{"compound": "elpasolite Cs2LiYCl6", "space_group": "Fm-3m, cubic", "system": "uniaxial strain ε = +2% along [110]", "method": "DFT (PBEsol)", "lowest zone-center optical phonon frequency (negative if imaginary) [cm⁻¹]": 33.51, "ε_∞ (isotropic average)": 3.047, "long-wavelength refractive index n_∞ averaged over polarisation directions": 1.746, "expt.": "unstrained Cs2LiYCl6 (Fm-3m): refractive index = 1.81 (at 305 nm)"}
{"compound": "KNa2PS4", "space_group": "I-42m, tetragonal", "method": "DFT (r2SCAN)", "lowest zone-center optical phonon frequency (negative if imaginary) [cm⁻¹]": 70.26}
{"compound": "ScAlN2", "space_group": "P3m1, trigonal", "system": "at the lattice parameters of AlGaN2", "method": "DFT (PBE)", "lowest zone-center optical phonon frequency (negative if imaginary) [cm⁻¹]": 179.1, "ε_∞ (isotropic average)": 5.825, "long-wavelength refractive index n_∞ averaged over polarisation directions": 2.413, "extraordinary minus ordinary refractive index": -0.035}
{"compound": "Al2AsSb", "space_group": "P3m1, trigonal", "system": "at the lattice parameters of Ga2AsSb", "method": "PBE+D3", "lowest zone-center optical phonon frequency (negative if imaginary) [cm⁻¹]": 57.26}
{"compound": "AgCuAl2", "space_group": "P2/m", "system": "+2.4% biaxial strain in the (001) plane, other dimensions held", "method": "EAM (force field)", "remark": "doubtful: it relaxed to a cell whose proportions differ from the given one's by over 8%", "lowest zone-center optical phonon frequency (negative if imaginary) [cm⁻¹]": 76.23}
{"compound": "NaZn2Mg2", "space_group": "I4/mmm, tetragonal", "method": "DFT (LDA)", "lowest zone-center optical phonon frequency (negative if imaginary) [cm⁻¹]": 93.32}
{"compound": "cubic PbTiO3", "method": "DFT (PBE)", "lowest zone-center optical phonon frequency (negative if imaginary) [cm⁻¹]": -189.1}
{"compound": "SnPtS4", "space_group": "P3m1", "system": "+0.8% biaxial strain in the (0001) plane", "method": "PBE+D3(BJ)", "lowest zone-center optical phonon frequency (negative if imaginary) [cm⁻¹]": 29.77, "ε_∞ (isotropic average)": 11.14, "long-wavelength refractive index n_∞ averaged over polarisation directions": 3.338}
{"compound": "Sn2GeSiO8", "space_group": "I-4", "method": "rigid-ion Morse (force field)", "lowest zone-center optical phonon frequency (negative if imaginary) [cm⁻¹]": 44.89}
{"compound": "HfTi2Si3", "space_group": "Cmmm, orthorhombic", "method": "PET-OMat-S (machine-learned potential)", "lowest zone-center optical phonon frequency (negative if imaginary) [cm⁻¹]": -48.54}
{"compound": "GaAl5Sb6", "space_group": "Pmm2, orthorhombic", "method": "DFT (r2SCAN)", "lowest zone-center optical phonon frequency (negative if imaginary) [cm⁻¹]": 47.34, "ε_∞ (isotropic average)": 10.89, "long-wavelength refractive index n_∞ averaged over polarisation directions": 3.300}
{"compound": "ZrTiC2", "space_group": "C2/m, monoclinic", "method": "PET-OMAD-S (machine-learned potential)", "lowest zone-center optical phonon frequency (negative if imaginary) [cm⁻¹]": 204.7}